Calculated properties

Within DFT (LDA), the (11-20) face of La2RhPtP2 [P-6m2] (film 8.3 angstroms in thickness) is found to have a work function of 3.9 eV.
Within PET-OMat-S (machine-learned potential), the (110) face of MnAgZn [P4/nmm] (film 7.9 angstroms in thickness) is found to have a surface energy of 1.3 J/m^2.
The (100) face of Bi2O2S [Pnnm] (film 7.6 angstroms in thickness) was studied in SOGGA, where its VBM depth below vacuum equals 4.9 eV.
The (110) face of Co2Pd2Ni [I4mm] (film 7.4 angstroms in thickness) was studied in EAM (force field), where its surface energy equals 1.8 J/m^2.
The (11-20) surface of YSc2S3 [P-3m1] (3.7 Å film) was studied in DFT-r2SCAN, where its surface energy equals 1.1 J/m^2.
The neutral point defect V_In in Mg3Au2In [Pmc2_1] (24-atom cell, μ_i = μ_i(pure element)) was studied in DFT-PBEsol, where its E_form equals 0.8 eV.
Within DFT-PBEsol, K2MgZrSe2S2 [P2/m] is found to have a G_Hill of 26.70 GPa, an E_VRH of 66.94 GPa, a maximum zone-centre vibrational frequency of the computational cell of 288.7 cm^-1, a formation energy referenced to the P2/m phases of K2MgZrS4 and K2MgZrSe4 of 4.007 meV atom⁻¹, a Poisson's ratio ν_H in the Hill approximation of 0.254 and a longitudinal sound speed in the polycrystalline material of 4.752 km s⁻¹.
Within DFT-r2SCAN, the (11-20) surface of Mg2Zn3SSe4 [R3m] (6.0 Å film) is found to have a calculated lowest direct band-gap energy E_dir of 2.825 eV.
Within DFT-HSE06, the (110) face of RhPt5Pd4 [P4/mmm] (film 3.9 angstroms in thickness) (remark: doubtful: it includes the strain energy of another functional's geometry) is found to have a surface energy of 1.9 J/m^2.
The neutral point defect Pb_Cu in CuPbF6 [P-1] (32-atom host supercell) was studied in r2SCAN0, where its calculated E_LUMO − E_HOMO equals 3.323 eV, its total magnetic moment per cell equals 3 μ_B and its maximum atom-resolved spin moment equals 0.892 μ_B.
The (001) face of AuAl8 [I4/mmm] (film 6.0 angstroms in thickness) was studied in DFT-HSE06 (remark: doubtful: it includes the strain energy of another functional's geometry), where its surface energy equals 1.0 J/m^2.
Rb2MgClBr3 [Immm] was studied in HSE12+SOC, where its effective mass of electrons equals 0.35 mₑ.
The point defect Sn_As (next to 1 As and 3 Re) in Re3As7 [Im-3m] (substitution level 1/28) was studied in DFT-r2SCAN, where its density of states within about 0.4 eV of the Fermi energy equals 0.405 states/eV per atom.
A neutral C interstitial in HfTa5C6 [C2/m] (36-atom cell) was studied in SG4, where its density of states within about 0.4 eV of the Fermi energy equals 0.275 states/eV per atom.
Pt substituting for Ir (4-fold site) in BaIr2Sn2 [Cmme] (1 in 12) was studied in DFT-r2SCAN, where its substitutional energy equals -0.6 eV.
Within DFT-PBEsol, the (010) face of InGa2PSb2 [Cm] (film 4.2 angstroms in thickness) is found to have a surface energy of 0.4 J/m^2.
Sn substituting for Al in NiCuZnAl [P4mm] (1 in 8) was studied in r2SCAN+SOC, where its density of states within about 0.4 eV of the Fermi energy equals 0.338 states/eV per atom.
P substituting for S in MoCS [Cmc21] (1 in 12) was studied in BLYP (remark: doubtful: it includes the strain energy of another functional's geometry), where its substitutional energy equals -0.5 eV.
The point defect Fe_Ni (site 4 of 5) in PtNi7Ge8 [Cm] (substitution level 1/14) was studied in HISS, where its density of states within about 0.4 eV of the Fermi energy equals 0.193 states/eV per atom.
Within DFT-HSE06, the (10-10) face of RbVBr3 [P6_3/mmc] (film 12.7 angstroms in thickness) is found to have a conduction band minimum below the vacuum level of 1.3 eV.
Ti substituting for Sc (14-fold site) in Sc3CoCu2 [P4/mmm] (1 in 12) was studied in DFT-PBEsol, where its density of states within about 0.4 eV of the Fermi energy equals 0.819 states/eV per atom and its spin polarization ratio near the Fermi energy equals -0.79 %.
Within DFT (LDA), the point defect In_Mg in Ca4MgAg5 [P4/mmm] (substitution level 1/4) is found to have a density of states within about 0.4 eV of the Fermi energy of 0.549 states/eV per atom.
Within DFT-r2SCAN, Ni6CuIn5 [P-6m2] is found to have a cell length a of 5.163 Å and a cell parameter along the c axis of 8.498 Å.
The (001) face of Mg3Pd3Ga2 [Cmcm] (film 6.5 angstroms in thickness) was studied in DFT-PBEsol, where its work function equals 4.3 eV.
Within r2SCAN+rVV10, the neutral point defect N_i in Fe7Pt [Im-3m] (32-atom host supercell) is found to have a density of states within about 0.4 eV of the Fermi energy of 0.510 states/eV per atom, a spin polarization ratio near the Fermi energy of -37.66 %, a total magnetic moment per cell of 79.86 μ_B and a maximum atom-resolved spin moment of 2.977 μ_B.
La3IrNi2Sn3 [P31m] was studied in DFT-PBEsol, where its density of states within about 0.4 eV of the Fermi energy equals 0.513 states/eV per atom.
Within vdW-DF3-opt2, Mg7CuPb4 [Imm2] (intermediate pair configuration) is found to have a density of states within about 0.4 eV of the Fermi energy of 0.233 states/eV per atom.
Within r2SCAN+SOC, LaYSc2Zn2In2 [P-4m2] is found to have an E_form of -0.4 eV atom⁻¹.
The neutral point defect V_Nb in NbMoN2 [Pmma] (32-atom cell, μ_i = μ_i(pure element)) was studied in DFT-r2SCAN, where its E_form equals 2.5 eV.
ZnN2F2 [C2/m] was studied in rVV10, where its cell length a equals 5.580 Å, its lattice constant b equals 3.222 Å and its cell parameter along the c axis equals 7.848 Å.
The (100) surface of FePtPdNi [I-4m2] (5.7 Å film) was studied in DFT-r2SCAN, where its work function equals 4.8 eV.
Within DFT (LDA), the (100) surface of Ag4Cu3 [C2/m] (9.4 Å film) is found to have a work function of 4.8 eV.